Computed values

Task: estimate the PBEsol result for PtPd2CoSi4 (Pm).
Answer: lattice parameter a 5.442 Å, b-axis length 3.423 Å, length of lattice vector c 5.930 Å, density 8.706 g/cm³, average nearest-neighbor distance 2.353 Å and conventional unit-cell parameter β 90.47 deg

Task: estimate the PBE result for ordered Bi2Te0.5Se0.5 (P-3m1).
Answer: density of electronic states g(E) within roughly 0.4 eV on either side of the Fermi level 0.459 states/eV per atom

Q: What does vdW-DF give for FeMnSSe (R3m) (under biaxial strain of +2.4% in the (10-10) plane) (remark: doubtful)?
A: The density of electronic states g(E) within roughly 0.2 eV on either side of the Fermi level is 0.453 states/eV per atom and the near-E_F spin polarization is 62.28 %.

Q: What does r²SCAN+rVV10 give for GaBPSb (R3m)?
A: The density of electronic states g(E) within roughly 0.2 eV on either side of the Fermi level is 0.330 states/eV per atom.

Q: What does LDA give for Ba2PbSnO6 (P4/mmm) (+1% biaxial strain in the (001) plane) (remark: doubtful)?
A: The density of electronic states g(E) within roughly 0.2 eV on either side of the Fermi level is 0.085 states/eV per atom.

Q: What does r²SCAN give for ordered InTe0.5S0.5 (Fmmm) ((010)-plane biaxial strain: +3%, cell clamped out of plane)?
A: The calculated minimum vertical band gap is 0.481 eV.

Task: estimate the rev-vdW-DF2 result for TaNiGa2 (I4/mmm).
Answer: density of electronic states g(E) within roughly 0.2 eV on either side of the Fermi level 1.222 states/eV per atom and ⟨v_F⟩ 2.228 10⁵ m/s

Task: estimate the PBEsol result for Ba3B2P4 (P2_12_12_1).
Answer: density 3.642 g/cm³, average nearest-neighbor distance 2.219 Å, lattice parameter a 4.692 Å, b-axis length 13.10 Å, length of lattice vector c 16.54 Å and P-site bond distance averaged over the first neighbor shell 1.768 Å